PBEsol run on AlN4Sc2Y in P2/m, neutral yttrium-on-scandium antisite defect (Y_{Sc}) (site 1 of 2), 32 atoms per supercell (remark: doubtful: the cell's symmetry or starting geometry may have kept it from a lower structure) finished: mean outward shift of the defect site's first shell of neighbours = 0.065 Å, largest shift of a host atom = 0.122 Å
PBE run on PtCoO2 in R-3m, neutral Pt vacancy, 28-atom cell finished: mean outward shift of the defect site's first shell of neighbours = 0.075 Å, largest shift of a host atom = 0.075 Å
PBE run on C3Nb2Ta2 in R3m, neutral carbon vacancy defect (Vac_{C}) (site 3 of 3), 28 atoms per supercell finished: mean outward shift of the defect site's first shell of neighbours = 0.029 Å, largest shift of a host atom = 0.101 Å
rev-vdW-DF2 run on WMoSe4 in P-6m2, neutral W-on-Se antisite (next to 3 Mo), 24-atom cell finished: mean outward shift of the defect site's first shell of neighbours = -0.119 Å, largest shift of a host atom = 0.119 Å
PBE run on GaLi2SbZn2 in Pm, neutral gallium-on-antimony antisite defect (Ga_{Sb}) (next to 6 Li and 5 Zn), 36 atoms per supercell finished: mean outward shift of the defect site's first shell of neighbours = -0.148 Å, largest shift of a host atom = 0.579 Å
PBEsol run on zinc-blende AsGa in F-43m, neutral gallium vacancy defect (Vac_{Ga}), 32 atoms per supercell finished: mean outward shift of the defect site's first shell of neighbours = -0.292 Å, largest shift of a host atom = 0.292 Å
PBE+D3(BJ) run on Cl2HfN2Ti in Pmm2, neutral chlorine vacancy defect (Vac_{Cl}) (next to 2 Ti), 24 atoms per supercell finished: mean outward shift of the defect site's first shell of neighbours = 0.146 Å, largest shift of a host atom = 0.216 Å
PBEsol run on Cu6NbTaTe8 in P-42m, neutral copper vacancy defect (Vac_{Cu}) (site 1 of 3), 32 atoms per supercell finished: mean outward shift of the defect site's first shell of neighbours = -0.057 Å, largest shift of a host atom = 0.061 Å
PBEsol run on Cu2GaScO4 in P-3m1, neutral Ga vacancy, 32-atom cell finished: mean outward shift of the defect site's first shell of neighbours = 0.184 Å, largest shift of a host atom = 0.220 Å
PBEsol run on Na2Li2TeSe in R3m, neutral Se vacancy, 24-atom cell finished: mean outward shift of the defect site's first shell of neighbours = 0.020 Å, largest shift of a host atom = 0.436 Å
PBEsol run on CuAu-ordered Ga2PAs in P-4m2, neutral As vacancy, 32-atom cell finished: mean outward shift of the defect site's first shell of neighbours = -0.328 Å, largest shift of a host atom = 0.450 Å
PBE+D3(BJ) run on Nb4Se7Te in P3m1, neutral selenium vacancy defect (Vac_{Se}) (site 2 of 7), 36 atoms per supercell finished: mean outward shift of the defect site's first shell of neighbours = 0.232 Å, largest shift of a host atom = 0.546 Å
r2SCAN run on HfO8Zr3 in I-42m, neutral zirconium vacancy defect (Vac_{Zr}) (8-fold site), 24 atoms per supercell finished: mean outward shift of the defect site's first shell of neighbours = 0.145 Å, largest shift of a host atom = 0.265 Å
PBE run on sinoite (N2OSi2), neutral oxygen vacancy defect (Vac_{O}), 30 atoms per supercell finished: mean outward shift of the defect site's first shell of neighbours = -0.241 Å, largest shift of a host atom = 0.253 Å
PBEsol run on cubic Rb2Te, neutral tellurium vacancy defect (Vac_{Te}), 24 atoms per supercell finished: mean outward shift of the defect site's first shell of neighbours = 0.061 Å, largest shift of a host atom = 0.061 Å
PBEsol run on C2SiW in R3m, neutral carbon vacancy defect (Vac_{C}) (3-fold site), 28 atoms per supercell finished: mean outward shift of the defect site's first shell of neighbours = -0.185 Å, largest shift of a host atom = 0.486 Å